First-principles data

Calculations on ordered Hg$_{0.2}$Mg$_{0.8}$S [I$\bar{4}$] with hybrid DFT (HSE06) yield a calculated smallest direct gap of 3.451 eV and a hole mass (harmonic mean over directions) of 0.683 m_e. Calculations on hafnium indium carbide MAX phase [P6$_{3}$/mmc] ([1$\bar{1}$00] axis strained uniaxially by -1%) with DFT (PBEsol) yield a volume of 17.1 Å³ per atom. With r2SCANh, we obtain for ordered Cd$_{0.75}$Hg$_{0.25}$Se [Pmm2] a calculated smallest direct gap of 1.054 eV. When unstrained BaO (NaCl type, Fm-3m) is measured, the smallest direct gap is 3.98 eV (single crystal, 2 K, direct gap at X point). With DD-PBE0, we obtain for B8 barium oxide (-3% biaxial strain in (10$\bar{1}$0), no Poisson relaxation) a calculated smallest direct gap of 4.172 eV.